Computed values

With r2SCAN, we obtain for the B_C defect in Hf4GeC2P (No. 187) (1 out of 8) a substitution energy of 0.87 eV.
With PBEsol, we obtain for a (001) slab of Hf4TiN4 (No. 87) (d_slab = 4.5 Å) a work function of 2.84 eV.
With HSE06, we obtain for the Ir_Nb defect in Sr2NbN3 (No. 15) (1 out of 4) a lattice constant a of 5.867 Å, a lattice constant b of 11.21 Å, a lattice constant c of 12.63 Å, a mean distance from the doped site to its 4 nearest neighbours of 1.923 Å and a change in volume per atom of -2.068 %.
With HSE06, we obtain for Cu4Zn2Ge2S4TeSe3 (No. 1) an energy of formation of -0.50 eV/atom.